DFT results

Formula & Space group & Case & Functional & Remark & Result & experimental value \\
\hline
YInS$_{2}$ & R$\bar{3}$m & - & r²SCAN & - & calculated density 4.318 g/cm3; average distance from each atom to its closest neighbor 2.865 Å; cell parameter a 3.984 Å; lattice parameter c 22.48 Å; mean distance between the yttrium site and the 6 closest atoms 2.751 Å & - \\
La$_{3}$Cu$_{3}$Bi$_{4}$ & I$\bar{4}$3d & +1% uniaxial strain along [110] & r²SCAN & - & calculated density 9.306 g/cm3; average distance from each atom to its closest neighbor 2.883 Å; shortest La–X distance (X in the first shell) 3.084 Å; maximum distance from La to its first-shell neighbors 3.567 Å; average strain perpendicular to the loading direction -0.225 % & - \\
ZrSe2 & R-3m & - & r2SCAN+D3(BJ) & - & calculated density 5.262 g/cm3; average distance from each atom to its closest neighbor 2.690 Å; cell parameter a 3.789 Å; lattice parameter c 18.98 Å; mean distance between the zirconium site and the 6 closest atoms 2.690 Å & ZrSe2 (hexagonal, P-3m1): density 5.48 g/cm³ \\
Ag$_{7}$Sn & Fmmm & - & r²SCAN & - & calculated density 10.07 g/cm3; average distance from each atom to its closest neighbor 2.906 Å; cell parameter a 5.845 Å; lattice constant b 8.328 Å; lattice parameter c 11.84 Å; mean distance between the tin site and the 12 closest atoms 2.956 Å & - \\
TiSi$_{2}$O$_{6}$ & C2 & - & GGA-PBEsol & - & calculated density 2.502 g/cm3; average distance from each atom to its closest neighbor 1.647 Å; cell parameter a 9.405 Å; lattice constant b 4.965 Å; lattice parameter c 5.688 Å; cell angle beta (conventional cell) 91.39 ° & - \\
Cr$_{3}$Co & Pm$\bar{3}$n & - & r²SCAN & - & calculated density 8.049 g/cm3; average distance from each atom to its closest neighbor 2.295 Å; cell parameter a 4.459 Å; mean distance between the cobalt site and the 12 closest atoms 2.493 Å & - \\
TiMnFeGa & P$\bar{4}$3m & - & r²SCAN & doubtful & calculated density 6.918 g/cm3; average distance from each atom to its closest neighbor 2.575 Å; cell parameter a 6.030 Å; mean distance between the titanium site and the 8 closest atoms 2.612 Å & - \\
CaCrF$_{6}$ & Fm$\bar{3}$m & - & r²SCAN & - & calculated density 2.527 g/cm3; average distance from each atom to its closest neighbor 1.881 Å; cell parameter a 8.151 Å; mean distance between the chromium site and the 6 closest atoms 1.828 Å & - \\
HfZrV$_{2}$N$_{4}$ & P3m1 & - & rev-vdW-DF2 & - & calculated density 7.015 g/cm3; average distance from each atom to its closest neighbor 2.030 Å; cell parameter a 3.126 Å; lattice parameter c 11.96 Å; mean distance between the vanadium site and the 3 closest atoms 1.926 Å & - \\
Nd$_{2}$MnReGa$_{2}$ & P$\bar{4}$m2 & - & GGA-PBEsol & - & calculated density 8.967 g/cm3; average distance from each atom to its closest neighbor 2.704 Å; cell parameter a 4.249 Å; lattice parameter c 6.864 Å; mean distance between the gallium site and the 4 closest atoms 2.547 Å & - \\
LaSc$_{6}$InN$_{8}$ & C2/m & - & r²SCAN & - & calculated density 5.229 g/cm3; average distance from each atom to its closest neighbor 2.228 Å; cell parameter a 10.40 Å; lattice constant b 4.693 Å; lattice parameter c 9.219 Å; cell angle beta (conventional cell) 116.2 ° & - \\
AmO2 & Fm-3m & +1.5% biaxial strain in the (001) plane & GGA-PBEsol & - & calculated density 11.84 g/cm3; average distance from each atom to its closest neighbor 2.323 Å; shortest O–X distance (X in the first shell) 2.323 Å; maximum distance from O to its first-shell neighbors 2.323 Å; (001) out-of-plane strain -0.984 % & unstrained AmO2 (Fm-3m): density 11.68 g/cm³ \\
UNi$_{2}$Ge$_{2}$ & I4/mmm & - & GGA-PBEsol & not the ground state & calculated density 10.81 g/cm3; average distance from each atom to its closest neighbor 2.476 Å; cell parameter a 3.996 Å; lattice parameter c 9.634 Å; mean distance between the nickel site and the 4 closest atoms 2.327 Å & a = 4.095, c = 9.478 Å (ThCr2Si2 type) \\
Hg$_{2}$SiTe$_{4}$ & I$\bar{4}$2m & - & HSE & - & calculated density 6.432 g/cm3; average distance from each atom to its closest neighbor 2.611 Å; cell parameter a 6.515 Å; lattice parameter c 11.43 Å; mean first-shell distance ⟨R⟩ for the Te site 2.517 Å & - \\
Cs$_{2}$KCoF$_{6}$ & Fm$\bar{3}$m & - & r²SCAN & - & calculated density 4.375 g/cm3; average distance from each atom to its closest neighbor 2.243 Å; cell parameter a 8.986 Å; mean distance between the cobalt site and the 6 closest atoms 1.925 Å & a = 8.998 Å (cubic elpasolite) \\
BaZnGe$_{2}$O$_{6}$ & R$\bar{3}$ & - & HSE & - & calculated density 5.231 g/cm3; average distance from each atom to its closest neighbor 1.978 Å; cell parameter a 5.056 Å; lattice parameter c 19.10 Å; mean distance between the barium site and the 6 closest atoms 2.685 Å & - \\